First-principles data

Formula  Space group  System  Method  Remark  Result
amorphous gallium zinc oxide (Ga:Zn = 1:5 in atomic ratio) with interstitial hydrogen  -  average over samples, Fermi energy at the conduction band bottom, with respect to ½H2  r²SCAN  a learned potential made the glass; not checked against measurements  formation energy at the most stable site (charge +1) -1.04 eV; formation energy at the most stable site (charge -1, counting only the hydride at -1) 0.49 eV
bare copper (110) facet  -  removal of one surface atom as Cu(g), in-plane supercell area: 0.72 nm2  r²SCAN+rVV10  not checked against measurements; an upper bound  removal energy (at the easiest site found, with any ligands taken from the surface) 4.51 eV
rutile titania  -  missing O atom, charge 0, spin 1, about C1 symmetry, nucleus: O with 3 Ti at 1.88 to 2.03 Å, 2.03 Å from the atom with the most spin  PBEsol on HSE06 geometries  -  isotropic ¹⁷O hyperfine coupling a 1.83 MHz; axial ¹⁷O hyperfine coupling b (A∥ = a + 2b) -0.87 MHz; net spin on the atom (in its Voronoi cell) 0.010 electrons
free pair of neutral silicon and iodine atoms  -  lowest-lying state found, measured from the free-atom dissociation limit  scalar-relativistic PBE0  not checked against measurements  interaction energy (0.25 Å apart) 7869.1 eV; interaction energy (0.3 Å apart) 5251.9 eV; interaction energy (0.35 Å apart) 3625.5 eV; interaction energy (0.4 Å apart) 2553.9 eV; interaction energy (0.45 Å apart) 1850.6 eV; interaction energy (0.5 Å apart) 1380.2 eV
gas-phase reaction GaCp + H2O → Ga(OH) + CpH  -  -  transition-state theory on PBE0-D3(BJ)  not checked against measurements; the barrier from the reactants' complex may be much higher  log10 of the rate per molecule in s⁻¹ under 100 Pa of the co-reactant (200 °C) -3.6; log10 of the rate per molecule in s⁻¹ under 100 Pa of the co-reactant (300 °C) -2.4; log10 of the rate per molecule in s⁻¹ under 100 Pa of the co-reactant (400 °C) -1.5
tetragonal perovskite lead titanium oxide  -  Co interstitial, under the most favourable growth conditions for the dopant, Δμ_Co = 0 eV relative to the elemental phase  r²SCAN with HSE06 band edges  a lower state may be missing; the defect may not keep this charge in a larger cell; not checked against measurements  formation energy with Fermi level at valence band top (charge +4) -2.27 eV
gas-phase reaction BiH2(nPr) → BiH + C3H8  -  -  transition-state theory on PBE0-D3(BJ)  not checked against measurements; the products need a change of spin  log10 of the high-pressure rate constant in s⁻¹ (200 °C) -2.4; log10 of the high-pressure rate constant in s⁻¹ (300 °C) 0.4; log10 of the high-pressure rate constant in s⁻¹ (400 °C) 2.4
CH2CHCH2(ads) on NiSi(111), mixed Ni–Si termination  -  periodic surface cell of 1.16 square nanometres  rev-vdW-DF2  not checked against measurements  mean formation energy per adsorbate (0.9 per nm², against CH4(g) and H2(g)) 1.17 eV; mean formation energy per adsorbate (1.7 per nm², against CH4(g) and H2(g)) 1.21 eV; mean formation energy per adsorbate (2.6 per nm², against CH4(g) and H2(g)) 1.25 eV; mean formation energy per adsorbate (3.5 per nm², against CH4(g) and H2(g)) 1.82 eV; mean formation energy per adsorbate (5.2 per nm², against CH4(g) and H2(g)) 2.42 eV
amorphous In-Ga-Zn oxide (In:Ga:Zn = 1:1:2)  -  Ga atom (bonded to 4 O; 3.69 Å from the defect) at an O vacancy (charge +2; the missing O was bonded to 1 In, 1 Ga and 2 Zn; nearest metals Zn at 2.4 Å, In at 2.4 Å, Zn at 2.6 Å, Ga at 2.8 Å and Ga at 3.6 Å)  LAK on r²SCAN geometries  such values missed their lab check; a learned potential made the glass; includes a lasting rearrangement of the glass  quadrupole coupling C_Q of ⁷¹Ga -21.2 MHz
Ba-substituted polar orthorhombic Hf0.5Zr0.5O2 with Ba on 3.12% of cation sites and 1.56% of the O sites vacant to compensate it  -  (001) thin film under +3% biaxial strain, one quasirandom Zr16Hf15BaO63 supercell  r²SCAN+rVV10  not checked against measurements  lattice constant a 5.430 Å; lattice constant b 5.194 Å; lattice constant c 5.013 Å
surface decomposition of CH3N(CH2)CHCH(CH3)O* to CH3CH(O)CHN(CH2)CH2* + H* on the Si termination of NiSi2(111)  -  -  rev-vdW-DF2  not checked against measurements  reaction energy (each species adsorbed separately) -0.01 eV
hydrogenated amorphous silicon carbon nitride (SiCN:H) with 39 at.% H (model composition Si36N22C28H54)  -  reaction Si-H + H2O → Si-OH + H2 of one molecule with one Si-H bond, on average for 3 bonds taken as representative  rev-vdW-DF2 on r²SCAN+rVV10 geometries  the same calculation in r2SCAN+rVV10 missed its lab check on reaction energies; the glass is a bond-switching model  reaction energy (from the free gas and the empty glass, with the by-product removed to the gas, negative if favourable) -0.95 eV
wurtzite-structure AlN with 27.1% of its cation sites occupied by Sc  -  (0001) thin film under 0% biaxial strain, one quasirandom Al35Sc13N48 supercell  r²SCAN+rVV10  -  density 3.369 g/cm³; effective polar phonon frequency (perpendicular to c) 624 cm-1; effective polar phonon frequency (along c) 516 cm-1
aqueous Si-O scission with OH⁻ as the etching species (SiF3-OSi(OH)2F cluster for SiO2)  -  extra explicit waters: 3, etchant: 1 M, mechanism: associative  r²SCAN-D4/SMD//B3LYP-D4  this method missed its lab check; the change with temperature is unreliable  log10 of the Eyring rate per bond in s⁻¹ (80 °C, 1 mol/L of etchant) 3.8
R3m InGaZnO4 with 25% of the Zn atoms replaced by Ti (3.1×10²¹ cm⁻³)  -  host crystal with unmixed Ga and Zn layers at its undoped r2SCAN lattice constants, regularly spaced neutral dopants, without spin-orbit effects  HSE06 on r²SCAN geometries  not checked against measurements; one dopant per cell can't show mixed charge states; dopant states pin the Fermi level, so the carrier count is an estimate  number of free electrons per dopant 0.87
H-transfer step from adsorbed CHCHCCHCH to the Ni(111) surface, CHCHCCHCH* → CHCHCCHC* + H*  -  -  RPBE//rev-vdW-DF2  not checked against measurements  reaction energy (each species adsorbed separately) 0.17 eV
ceria (cerium(IV) oxide)  Fm-3m  Mg replacing Ce  DD-RSH-CAM  this charge state isn't settled  distance from the Mg atom to its nearest neighbour, O (charge +4) 1.99 Å; displacement of the Mg atom from the lattice site (charge +4) 0.65 Å; distance from the Mg atom to its nearest neighbour, O (charge +2) 2.05 Å; displacement of the Mg atom from the lattice site (charge +2) 0.69 Å; distance from the Mg atom to its nearest neighbour, O (charge +1) 2.02 Å; displacement of the Mg atom from the lattice site (charge +1) 0.67 Å
free pair of neutral rhodium and hafnium atoms  -  lowest-lying state found, measured from the free-atom dissociation limit  scalar-relativistic PBE0  not checked against measurements; lacks spin-orbit coupling, which matters here  interaction energy (1.8 Å apart) -2.561 eV; interaction energy (2 Å apart) -4.411 eV
pristine (100) surface of TiN  -  reaction RuO4 → RuO3* + O* at a full inhibitor layer of isopropanol (bound by iPrOH → C3H7O* + ½ H2; 5.0 per nm²), cell footprint 1.78 nm², gas pressure set to 10 Pa  transition-state theory on r²SCAN+rVV10  not checked against measurements; from a constrained structure, not a true saddle; its electronic state is in doubt; other bonds change too; the product can fall back, so it assumes a further step that takes 1 s; with estimated vibrations  log10 of the net rate per site in s⁻¹, ignoring competing reactions (150 °C) -7.5; log10 of the net rate per site in s⁻¹, ignoring competing reactions (250 °C) -5.9; log10 of the net rate per site in s⁻¹, ignoring competing reactions (350 °C) -4.8
underdense amorphous InGaZnO4 of density 5.53 g/cm³  -  In atom (with a share of the trapped electrons; neighbours O at 2.08, 2.09 and 2.18 Å; nearest metal Ga at 2.60 Å; 2.91 Å from the defect) at interstitial H (charge -1; as a hydroxyl; nearest metals Zn at 2.3 Å, In at 2.6 Å, Zn at 2.9 Å, In at 2.9 Å and Ga at 2.9 Å)  r²SCAN ΔSCF  not checked against measurements; a learned potential made the glass; metals trap two of the electrons, and in HSE06 such forms are almost never as stable as charge +1; without the cell's charged background, about 0.2 eV higher per unit of positive charge  core-level In 3d binding-energy shift (relative to its element's mean in the defect-free film) -0.25 eV
3C-gallium(III) phosphide  -  B replacing Ga, charge state q = 0  r²SCAN  -  on-site force constant of B (in any direction) 10.9 eV/Å²
LaRh6Ge4  P-6m2  structure optimized with r2SCAN  r²SCAN + spin-orbit coupling + Boltzmann transport with a constant relaxation time  the same calculation in r2SCAN missed its lab check on Hall coefficients for a constant mean free path  ordinary weak-field Hall coefficient at 295 K (negative if electron-like) (field along a) 3.89 ×10⁻¹⁰ m³/C; ordinary weak-field Hall coefficient at 295 K (negative if electron-like) (field along c) -12.5 ×10⁻¹⁰ m³/C; ordinary weak-field Hall coefficient at 295 K (negative if electron-like) (averaged over directions) -1.56 ×10⁻¹⁰ m³/C
gas-phase dissociation SiMe2(NHSiMe3)⁺ → SiMe2⁺ + NHSiMe3  -  -  ωB97M-V//ωB97X-D3(BJ)  not checked against measurements  dissociation energy at 0 K 6.05 eV
α-cristobalite SiO2(101) at a single-silanol coverage of 4.9 groups/nm²  -  etch step (*O)3Si(CH3) + H2O(g) → (*O)3Si(OH) + CH4(g) (H2O replacing CH3), lateral cell size: 1.63 nm²  rev-vdW-DF2//r²SCAN+rVV10  not checked against measurements  adsorption energy before reaction (negative if bound) -0.66 eV; reaction energy (from the separated reactants to the separated products) -1.08 eV; reaction energy (from the separated reactants to the adsorbed products, before desorption) -1.23 eV; desorption energy of the gaseous product 0.15 eV